tetragonal Ba2FeO3Br (No. 129) | r²SCAN+U+rVV10 | bulk modulus 59 GPa
orthorhombic Ta5B6 (No. 65) | r²SCAN | bulk modulus 306 GPa
ZrReSi (P-62m) | r²SCAN | bulk modulus 221 GPa
trigonal Li2CoO2F (No. 164) | r²SCAN+U | bulk modulus 134 GPa
tetragonal Fe4RhSi (No. 123) | r²SCAN | bulk modulus 202 GPa
monoclinic BaRhCd (No. 12) | r²SCAN | bulk modulus 33 GPa
monoclinic TiNb5C5 (No. 8) | r²SCAN | bulk modulus 246 GPa
FeCo3 (Pm-3m) | r²SCAN | bulk modulus 202 GPa
Cu6Ag (Immm) | r²SCAN | bulk modulus 149 GPa
rhombohedral MgSb2Te4 (No. 166) | r²SCAN | bulk modulus 23 GPa
orthorhombic La3ZnSn2 (No. 62) | r²SCAN+rVV10 | bulk modulus 52 GPa
orthorhombic Ba2ScAs2 (No. 72) | PBEsol | bulk modulus 42 GPa
cubic CaPb3 (No. 221) | r²SCAN | bulk modulus 43 GPa
zinc-blende AlP (F-43m) | r²SCAN+rVV10 | bulk modulus 92 GPa; vs lab value: bulk modulus = 95 GPa
tetragonal MgRuSn4 (No. 140) | PBEsol | bulk modulus 85 GPa
Sr2Au6Zn3 (R-3c) | r²SCAN | bulk modulus 87 GPa
monoclinic Hg2BeTe3 (No. 9) | r²SCAN+rVV10 | bulk modulus 48 GPa
orthorhombic SrCa2Ga2Si2 (No. 71) | r²SCAN | bulk modulus 54 GPa
stannite CZGeS (No. 121) | r²SCAN+rVV10 | bulk modulus 87 GPa
Ta5Ga3B (P63/mcm) | r²SCAN | bulk modulus 207 GPa
hexagonal close-packed zinc metal | r²SCAN | bulk modulus 80 GPa; vs lab value: bulk modulus = 69.4 GPa
rhombohedral Zr3O2 (No. 167) | r²SCAN | bulk modulus 189 GPa
orthorhombic NdBi3O4Cl4 (No. 25) | r²SCAN | bulk modulus 52 GPa
BiMg2O2(PO4) (Pnma) | r²SCAN | bulk modulus 99 GPa